{"formula": "V2SbS", "sg": "R3m", "xc": "MACE-MPA-0 (machine-learned potential)", "remark": "without LO-TO splitting", "highest Γ-point phonon frequency [1/cm]": 354}
{"formula": "ZrNbV2Ge2", "sg": "P4mm", "xc": "PET-OMAD-S (machine-learned potential)", "remark": "without LO-TO splitting", "highest Γ-point phonon frequency [1/cm]": 301}
{"formula": "Sr3Hf3Sb2P4", "sg": "P-1", "xc": "DFT-PBEsol", "remark": "without LO-TO splitting", "highest Γ-point phonon frequency [1/cm]": 318}
{"formula": "ordered PtS0.5Se0.5", "sg": "P-4m2", "case": "-3% uniaxial strain along [110], other dimensions held", "xc": "DFT-PBEsol", "remark": "without LO-TO splitting", "highest Γ-point phonon frequency [1/cm]": 451}